Calculated properties

orthorhombic PrPd2Cu3 [Imm2], (121) surface plane
functional: r²SCAN
surface energy per unit area: 1.42 J/m^2

trigonal BaAg2SnS4 [P3121], (10-11) surface plane
functional: r²SCAN
surface energy per unit area: 0.46 J/m^2

tetragonal PbAc4Te3 [I4/mmm], (100) surface plane
functional: r²SCAN+rVV10
surface energy per unit area: 0.61 J/m^2

monoclinic SiPN3 [P21], (10-1) surface plane
functional: r²SCAN
surface energy per unit area: 1.40 J/m^2

orthorhombic PbMg7Cd24Te32 [Fmm2], (113) surface plane
functional: r²SCAN
surface energy per unit area: 0.39 J/m^2

tetragonal PtCuAl4 [P4/mmm], (100) surface plane
functional: r²SCAN
surface energy per unit area: 1.50 J/m^2

orthorhombic Tl2Cu2GeTe4 [Fmm2], (110) surface plane
functional: r²SCAN
surface energy per unit area: 0.17 J/m^2

Fe7(BP4O16)(PO4)4 [P1], (010) surface
functional: r²SCAN+U
remark: may be polar
surface energy per unit area: 0.76 J/m^2